Simulation summary

crystal & space group & system & method & remark & result & expt. \\
\hline
Bi$_{3}$Sb$_{5}$O$_{4}$S$_{8}$ & Imm2 & - & HSE12 & - & calculated band-gap energy 0.77 eV & - \\
Nb10C7 & C2/m & - & HSE & doubtful: it includes the strain energy of another functional's geometry & ΔE$_{f}$ -0.71 eV atom⁻¹ & - \\
In$_{5}$Sn$_{2}$Bi$_{4}$ & P2/m & neutral vacancy on the indium sublattice (V$_{\mathrm{In}}$) (site 3 of 3), 33-atom cell, from the pure elements & PBEsol+D3(BJ) & doubtful: it includes the strain energy of another functional's geometry & E$_{f}$ 0.65 eV & - \\
Mg$_{3}$Zr$_{4}$ & P6$_{3}$/m & tin substitutional on magnesium (Sn$_{\mathrm{Mg}}$), 1 in 12 & GGA-PBEsol & - & mean density of states in a window of roughly ±0.4 eV centred on E$_{F}$ 0.846 states/eV per atom & - \\
Ti$_{7}$Sn$_{4}$ & C2/m & - & HISS & - & mean density of states in a window of roughly ±0.4 eV centred on E$_{F}$ 0.604 states/eV per atom & - \\
PdAgF4 & C2/c & - & AM05 & - & mean density of states in a window of roughly ±0.4 eV centred on E$_{F}$ 0.539 states/eV per atom & - \\
HfMnAu4 & P4/mmm & Zr substituting for Hf, 1 in 4 & r²SCAN & - & mean density of states in a window of roughly ±0.4 eV centred on E$_{F}$ 0.379 states/eV per atom; spin polarization near E$_{F}$ 13.86 %; total spin magnetic moment of the cell 16.89 μB; maximum spin magnetic moment on a single atom 4.334 μB & - \\
HfCuAl5 & P4/mmm & neutral B interstitial, 28-atom cell & HISS & - & mean density of states in a window of roughly ±0.4 eV centred on E$_{F}$ 0.323 states/eV per atom & - \\
L12 MnPt$_{3}$ & - & - & r²SCAN & - & mean density of states in a window of roughly ±0.4 eV centred on E$_{F}$ 0.683 states/eV per atom; spin polarization near E$_{F}$ 11.26 %; maximum spin magnetic moment on a single atom 4.120 μB & ordered moment = 3.72 μB (for Mn, Mn site, incompletely ordered alloy, polarized neutron diffraction) \\
SrScAgTe$_{3}$ & P2$_{1}$/m & - & AM05 & - & calculated min. direct gap 0.436 eV & - \\
La$_{2}$AuSi$_{2}$ & C2/m & - & PET-OMAD-S (machine-learned potential) & - & polycrystalline shear modulus in the Voigt-Reuss-Hill approximation 36.07 GPa; polycrystalline Young's modulus (Hill) 91.97 GPa; highest zone-center phonon frequency of the computed cell 399.2 1/cm; ν$_{VRH}$ 0.275; v$_{L}$ (polycrystal) 3.912 km s⁻¹; transverse sound velocity v$_{t}$ of the polycrystalline aggregate 2.179 km s⁻¹ & - \\
SrAuSi & P-6m2 & cadmium substitutional on gold (Cd$_{\mathrm{Au}}$), 1 in 8 & HSE & - & mean density of states in a window of roughly ±0.4 eV centred on E$_{F}$ 0.406 states/eV per atom & - \\